First-principles data

Formula  Symmetry  Method  Remark  Relative energy E$_{rel}$ (reference: P63/mmc structure) [meV/atom]
cubic SnIr  Pm$\bar{3}$m, No. 221  LDA (VWN)  doubtful: it includes the strain energy of another functional's geometry  320.0
hexagonal IrSb  P6$_{3}$mc, No. 186  HSE06  doubtful: it includes the strain energy of another functional's geometry  536.4